Calculated properties

crystal  case  theory  remark  result
In-Ga-Zn oxide (amorphous, 1:3:2 metal atomic ratio)  O atom (bonded to 1 In and 2 Ga; 3.00 Å from the defect) at an O vacancy (charge 0; the missing O was bonded to 1 In, 1 Ga and 2 Zn; nearest metals Ga at 1.4 Å, Zn at 1.4 Å, In at 2.5 Å, Zn at 2.7 Å and Zn at 3.4 Å)  r2SCAN  such values missed their lab check; a learned potential made the glass  quadrupole coupling C_Q of ¹⁷O 5.92 MHz; field-gradient asymmetry η 0.39
gaseous RuS3  name: ruthenium trisulfide  ωB97X-D3(BJ)  -  Ru-S distance (center to ligand) 2.024 Å; S-Ru-S angle 120 degrees
Hf0.5Zr0.5O2 (polar orthorhombic, No. 29) doped with La and Ta on 3.12% and 3.12% of the cation sites respectively  fully relaxed at zero stress, one Hf15Zr15LaTaO64 special quasirandom structure, uniform switching path that exchanges the polar and spacer layers  r2SCAN  not checked against measurements; another path to the same state is lower  switching barrier 55.3 meV per formula unit
In-Ga-Zn oxide (amorphous, 2:1:1 metal atomic ratio)  O atom (bonded to 1 In and 2 Ga; to 2 In and 2 Ga without the defect; 3.61 Å from the defect) at an O vacancy (charge +2; the missing O was bonded to 2 In and 1 Ga; nearest metals In at 2.3 Å, Ga at 2.4 Å, In at 2.4 Å, In at 2.7 Å and Ga at 3.5 Å)  LAK on r2SCAN geometries  such values missed their lab check; a learned potential made the glass; includes a lasting rearrangement of the glass  quadrupole coupling C_Q of ¹⁷O -3.42 MHz
amorphous SiO2 with 4.1 OH/nm²  reaction Hacac → acac* + H* (by O-H scission, opening one of the surface's Si-O bonds; Hacac = acetylacetone (enol)), A = 1.45 nm², P = 10 Pa  transition-state theory on optB88-vdW//r2SCAN+rVV10  r2SCAN+rVV10 missed its lab check on sticking probabilities; one patch of a glass that a learned potential made; the slab has a lower form; with estimated vibrations  Arrhenius activation energy of the reaction from the adsorbed state (250 °C) 1.34 eV; log10 of the rate constant of the reaction from the adsorbed state in s⁻¹ (250 °C) -0.9; log10 of the reverse rate constant in s⁻¹ (250 °C) 2.5; log10 of the forward rate per site in s⁻¹, ignoring the reverse reaction (250 °C) -2.8
initially clean W(110) after adsorption of 1.2 O atoms per nm²  0.85 nm² surface cell  rev-vdW-DF2//r2SCAN+rVV10  r2SCAN+rVV10 missed its lab check on level shifts  work function 5.02 eV; change in work function from the unmodified surface 0.02 eV
perovskite SrTiO3 with 1 Zr for Ti in 4 formula units  (111) film clamped to the lattice of SrRuO3, space group P1  DD-PBE0 on r2SCAN+rVV10 geometries  not checked against measurements; for one orientation of the dopants  theoretical band gap 3.7 eV
interstitial H in amorphous In-Zn oxide (In:Zn = 1:5)  -  HISS  a learned potential made the glass; not checked against measurements  standard deviation over sites of the transition level (+1/-1, counting only the hydride at -1) 0.25 eV
amorphous In-Ga-Zn oxide (In:Ga:Zn = 2:1:3)  O atom (bonded to 2 In and 2 Zn; 2.74 Å from the defect) at interstitial H (charge -1; as H on metal; nearest metals Zn at 1.6 Å, Zn at 1.7 Å, In at 2.9 Å, In at 3.1 Å and Zn at 3.3 Å)  HSE06 on r2SCAN geometries  such values missed their lab check; a learned potential made the glass; usually not the lowest form at this charge  quadrupole coupling C_Q of ¹⁷O 2.38 MHz
amorphous Ta2O5 with 4.7 OH/nm²  H2O adsorbed on a full inhibitor layer of acetic acid (bound by AcOH + OH* → C2H3O2* + H2O; 3.9 per nm²), 1.27 nm² supercell  r2SCAN+rVV10  includes a rearrangement of the surface; one patch of a glass that a learned potential made; the reference surface relaxed to a lower form; the slab has a lower form  shortest distance from the molecule's O to the surface's Ta 2.13 Å; shortest distance from the molecule's H to the surface's O 1.57 Å; elongation of the molecule's most stretched O-H bond on adsorption 6 %; net Bader charge of the adsorbed molecule 0.02 e
amorphous SiOₓ with x = 1.75 (modelled as Si40O70)  reaction Si-Si + HF → Si-F + H-Si of one molecule with one Si-Si bond, at one 2.35 Å bond picked for a low product, with the attacked Si bonded to 3 O and 1 Si, and the leaving Si to 3 O and 1 Si at angles of 106°, 111° and 113° to the bond  rev-vdW-DF2 on r2SCAN+rVV10 geometries  barely checked against measurements; the glass is a bond-switching model; other bonds change too; probably about 0.2 eV too low, to judge by coupled cluster on molecules  transition-state energy (relative to the free gas and the empty glass) 1.29 eV; activation barrier (from the molecule's lowest state beside the bond) 1.72 eV
Zr(NEtMe)4 adsorbed on Si(110), with one H on each top Si atom  associative (non-dissociative) adsorption at 0.60 nm⁻²  RPBE-D3//r2SCAN+rVV10  not checked against measurements  adsorption energy (negative if bound) -0.66 eV